Na2SnO3 in C2/m
functional: r2SCAN
effective mass of electrons along the crystallographic a axis: 0.33 m0
electron effective mass along b: 0.34 m0
m$_e$* (⊥ ab): 0.40 m0

B$_4$Ba$_2$Se$_{13}$ in #14
functional: r2SCAN
effective electron mass at 16° to the [101] direction: 1.0 m0
effective electron mass at 17° to the [10$\bar{1}$] direction: 1.5 m0
electron effective mass along b: 1.9 m0